Computed values

Calculations on three-coordinate N in the HfO2 layer of a HfO2 (6 nm)/SiO2 (1.28 nm) gate stack with HSE06 trap levels in a Markov noise model with charge-sheet steps yield a log10 of the random telegraph noise in µV of 2.59.